formula & space group & system & method & Bader charge of Au [e] & magnetic moment of Au [μB] & relaxation volume [Å³] & shortest Au-Ni distance [Å] & shortest Au-Si distance [Å] \\
\hline
nickel monosilicide (NiSi) & Pnma & gold at the silicon position & r2SCAN & -0.51 & 0.0 & 6.6 & 2.49 & 2.62 \\